With r2SCAN on HSE06 geometries, we obtain for indium on the silicon site (In_Si) in 4H-SiC (4H polytype, charge 0, spin 1/2, on the hexagonal site of Si, about C1 symmetry, nucleus: C with 3 Si at 1.84 to 1.86 Å and 1 In at 2.13 Å, 3.47 Å from the atom with the most spin) (remark: in a test radical the isotropic part was over 25% off the all-electron value) an isotropic ¹³C hyperfine coupling constant of 21.4 MHz and a ¹³C anisotropic hyperfine parameter b (A∥ = a + 2b) of 15.8 MHz.
Calculations on the divacancy (V_C–V_C) in cubic diamond (C) (charge 0, spin 1, about C2 symmetry, nucleus: C with 3 C at 1.50 to 1.51 Å, 2.64 Å from the atom with the most spin, mean of 2 alike) with PBEsol on HSE06 geometries (remark: the ground state is unsure; may be spin-contaminated) yield an isotropic ¹³C hyperfine coupling constant of 45.3 MHz, a ¹³C anisotropic hyperfine parameter b (A∥ = a + 2b) of 8.03 MHz and a ∫(ρ↑ − ρ↓) dV over the atom's Voronoi cell of 0.158 electrons.
Calculations on interstitial carbon (C_i) in β-Ga2O3 (charge +3, spin 1/2, about Cs symmetry, nucleus: C with 3 O at 1.35 to 1.37 Å, part of the defect and with the most spin) with r2SCAN on HSE06 geometries (remark: this charge is never the stable one; in a test radical the isotropic part was over 25% off the all-electron value) yield an isotropic ¹³C hyperfine coupling constant of 380 MHz and a ¹³C anisotropic hyperfine parameter b (A∥ = a + 2b) of 66.3 MHz.